Calculated properties

Compound & System & Method & Remark & Result \\
\hline
Br(ad) layer on Sc/Si-terminated ScSi(010) (cell edges c < a < b) & surface cell area 1.16 nm² & optB88-vdW//rev-vdW-DF2 & not checked against measurements; the program warned about an electronic state & ΔE$_f$ per adsorbate at 7.7 nm^-2 vs. Br$_2$(g), mean -2.60 eV; ΔE$_f$ per adsorbate at 8.6 nm^-2 vs. Br$_2$(g), mean -2.41 eV \\
N adlayer on the mixed Co/Si-terminated CoSi$_2$(110) surface & surface cell area 1.21 nm² & RPBE//rev-vdW-DF2 & not checked against measurements & ΔE$_f$ per adsorbate at 0.8 nm^-2 vs. N$_2$(g), mean 0.13 eV \\